Calculated properties

PBEsol predicts that a (001)-oriented Au2Ti surface in I4/mmm (slab thickness = 4.2 Å) has a surface energy γ of 1.71 J/m².
PBEsol gives a (100)-oriented GaIn4P5 surface in Imm2 (slab thickness = 8.2 Å) a surface energy γ of 0.69 J/m².
SevenNet-0 (machine-learned potential) predicts that a (001)-oriented rocksalt yttrium monoxide surface (slab thickness = 12.1 Å) has a surface energy γ of 0.69 J/m².
PBE predicts that a (001)-oriented AgZr2 surface in I4/mmm (slab thickness = 11.9 Å) (remark: doubtful: it includes the strain energy of another functional's geometry) has a surface energy γ of 2.25 J/m².
PET-MAD-S 1.6 (machine-learned potential) predicts that a (001)-oriented Nb5Te4 surface in I4/m (slab thickness = 7.3 Å) has a surface energy γ of 1.14 J/m².
PET-OMat-S (machine-learned potential) gives the (100) surface of D022-TiGa3 in I4/mmm (5.7 Å film) a surface energy γ of 1.34 J/m².
LDA gives a (100)-oriented GaIn2As3 surface in I-4m2 (slab thickness = 6.3 Å) (remark: doubtful: it includes the strain energy of another functional's geometry) a surface energy γ of 0.71 J/m².
LDA gives a (110)-oriented B3 aluminum phosphide surface (slab thickness = 5.8 Å) a surface energy γ of 1.14 J/m².
PBEsol predicts that a (0001)-oriented hcp ruthenium surface (slab thickness = 12.7 Å) has a surface energy γ of 3.02 J/m².
PBEsol gives a (11-20)-oriented Ni2AsBi surface in P-6m2 (slab thickness = 7.6 Å) a surface energy γ of 0.94 J/m².
rSCAN gives a (11-20)-oriented B2AsSb surface in R3m (slab thickness = 5.3 Å) (remark: doubtful: it includes the strain energy of another functional's geometry) a surface energy γ of 1.35 J/m².
PBE gives a (110)-oriented chalcopyrite zinc silicon phosphide surface (slab thickness = 5.7 Å) (remark: doubtful: it includes the strain energy of another functional's geometry) a surface energy γ of 0.85 J/m².
PET-OMat-S (machine-learned potential) predicts that the (010) surface of Pt2NiCd in C2/m (4.1 Å film) has a surface energy γ of 1.50 J/m².
EAM (force field) gives a (100)-oriented WTa2 surface in Fmmm (slab thickness = 9.7 Å) a surface energy γ of 2.52 J/m².
PW91 predicts that a (010)-oriented AlIn2P2Sb surface in Imm2 (slab thickness = 8.5 Å) (remark: doubtful: it includes the strain energy of another functional's geometry) has a surface energy γ of 0.55 J/m².
SevenNet-0 (machine-learned potential) predicts that the (11-20) surface of GaAlNP in P3m1 (10.6 Å film) has a surface energy γ of 0.38 J/m².